Simulation summary

crystal, space group, system, theory, remark, result
K4Au7Ge2, R-3m, -, r²SCAN, -, lattice constant a (hexagonal axes) 6.506 Å; lattice constant c (hexagonal axes) 28.047 Å
non-crystalline In-Zn oxide of metal composition In:Zn = 1:3, -, "Zn atom (with a share of the trapped electrons; neighbours O at 1.98, 2.06 and 2.15 Å; nearest metal Zn at 2.44 Å; 1.75 Å from the defect) at an O vacancy holding one H (charge -1; as H on metal; the missing O was bonded to 4 Zn; nearest metals Zn at 1.3 Å, Zn at 1.7 Å, Zn at 1.7 Å, Zn at 2.8 Å and In at 3.3 Å)", r²SCAN, "such values missed their lab check; a learned potential made the glass; it may ionize in a larger cell; metals trap two of the electrons, and in HSE06 such forms are almost never as stable as charge +1; includes a lasting rearrangement of the glass", quadrupole coupling C_Q of ⁶⁷Zn -21.5 MHz; field-gradient asymmetry η 0.40
a single Mo adatom on Ru(0001) with In in a quarter of its top layer, -, -, GGA-PBEsol, the added element's arrangement is assumed, distance to the nearest Ru atom (at the easiest hop's saddle) 2.14 Å; height above the clean surface's outermost atom (at the easiest hop's saddle) 1.14 Å; Bader charge (at the easiest hop's saddle) 0.38 e; magnitude of its Hirshfeld spin moment (at the easiest hop's saddle) 0.00 μB
molybdenum (Mo), Im-3m, S(i), GGA-PBEsol, not checked against measurements; may not be converged with the cell's size, formation energy relative to that of S's most stable site 2.77 eV
gaseous B(O)H, -, name: hydridooxoboron, CCSD(T)//ωB97X-D3(BJ), not checked against measurements, vertical ionization energy 13.65 eV; adiabatic ionization energy 13.25 eV
polar orthorhombic (Pca21) ZrO2 with In on 6.25% of the cation sites and Ta on 6.25% of the cation sites, -, "zero stress, single Zr28In2Ta2O64 SQS cell, homogeneous polarization switching with polar and spacer layers interchanged", r²SCAN, not checked against measurements, "energy of the reversed state relative to the start, with the dopants left in place 1.4 meV per formula unit; spontaneous polarization (half the charge switched along c) 51.2 μC/cm²"
NH2⁻ formation from SnH2(NH2) by gas-phase DEA with loss of neutral SnH2, -, -, PBE0-D3(BJ)//ωB97X-D3(BJ), not checked against measurements, thermochemical threshold energy at 0 K 1.56 eV
single gas-phase pair of neutral Mg and Se atoms, -, "collision treated classically, repulsive wall only, lowest state found, as a function of relative translational energy", scalar-relativistic LDA, not checked against measurements, momentum-transfer cross section (at 100 eV) 3.11 Å²; momentum-transfer cross section (at 300 eV) 1.80 Å²; momentum-transfer cross section (at 1000 eV) 0.901 Å²; momentum-transfer cross section (at 3000 eV) 0.412 Å²
an O vacancy near the interface of amorphous HfO2 on amorphous In3GaZn2O8, -, 0.5 Å into the amorphous In3GaZn2O8 from interface 1, HISS, one site in one model; a metastable level in HSE06; the glass itself may hold the carrier; a lower structure may be missing; the same calculation in HSE06 missed its lab check, transition level above valence band of amorphous In3GaZn2O8 (+2/+1) 2.98 eV
baddeleyite-type (P21/c) Hf0.25Zr0.75O2 with 6.25% of O sites left empty and no charge compensation of the vacancies, -, "zero stress, one Zr24Hf8O60 special quasirandom structure (SQS)", r2SCAN+rVV10, not checked against measurements, Hill bulk modulus 158 GPa; Hill shear modulus 91 GPa
InGaZnO4, P2/m, "vacancy of O next to a vacancy of Zn, Ga and Zn ordered in rows, charge +1, spin 1/2, on the O site with 2 Ga and 2 Zn at a mean 1.99 Å, about C1 symmetry, nucleus: O with 1 Zn at 2.03 Å and 3 In at 2.13 to 2.17 Å, 2.73 Å from the atom with the most spin", HSE, -, net p spin on the atom (in its PAW sphere) 0.060 electrons
hafnium silicate (HfSiO4), I41/amd, "v(O), total magnetization (μB): 0 for q = +2, 1 for q = +1", HSE, one charge is never the lowest (negative U), transition level above valence band (+2/+1) 3.65 eV; transition level below conduction band (+2/+1) 3.59 eV